At the r²SCAN level, a sulfur atom occupying an iodine lattice site (S_I) in Mn2CaI6 (P-31m) (site fraction 1/18) (remark: doubtful: it includes the strain energy of another functional's geometry) shows an energy of substitution of 1.3 eV.
At the r²SCAN level, Ga substituting for Hg (site 3 of 3) in Hg3Zn3SeTe5 (Pm) (1 in 6) (remark: doubtful) shows an energy of substitution of 0.3 eV.
At the r²SCAN level, Se substituting for O in anatase TiO2 (I41/amd) (1 in 20) shows an energy of substitution of 5.4 eV.
According to AM05, a manganese atom occupying a nickel lattice site (Mn_Ni) (site 3 of 3) in Ni3La2P4 (P-4m2) (site fraction 1/12) (remark: doubtful: it includes the strain energy of another functional's geometry) has an energy of substitution of 1.3 eV.
At the HSE06 level, a phosphorus atom occupying a selenium lattice site (P_Se) (site 2 of 3) in Ba2GeSe4 (P21/m) (site fraction 1/16) (remark: doubtful: it includes the strain energy of another functional's geometry) shows an energy of substitution of 2.4 eV.
According to SevenNet-l3i5 (machine-learned potential), a chromium atom occupying a manganese lattice site (Cr_Mn) in a sheet of Mn3VTe8 (site fraction 1/9) has an energy of substitution of -0.2 eV.
According to r²SCAN, Cd substituting for Zn (site 2 of 3) in Ca2Zn4Ga3Al (P-4m2) (1 in 16) has an energy of substitution of 0.3 eV.
At the GGA-PBEsol level, a sulfur atom occupying a selenium lattice site (S_Se) in Y6Te3Se2 (C2/m) (site fraction 1/6) shows an energy of substitution of -0.5 eV.
According to r²SCAN, a sulfur atom occupying a nickel lattice site (S_Ni) (site 1 of 2) in Ni4BaO8 (R-3m) (site fraction 1/8) (remark: doubtful: it includes the strain energy of another functional's geometry) has an energy of substitution of -0.1 eV.
According to HSE06, a tantalum atom occupying a niobium lattice site (Ta_Nb) in SnNbK2O6 (Fm-3m) (site fraction 1/4) (remark: doubtful: it includes the strain energy of another functional's geometry) has an energy of substitution of -0.8 eV.
At the MACE-MPA-0 (machine-learned potential) level, a hafnium atom occupying a calcium lattice site (Hf_Ca) in Cu4AgCa (F-43m) (site fraction 1/4) shows an energy of substitution of 0.0 eV.
According to r²SCAN, a silicon atom occupying an arsenic lattice site (Si_As) in AlIn3AsSb3 (P3m1) (site fraction 1/4) has an energy of substitution of 1.4 eV.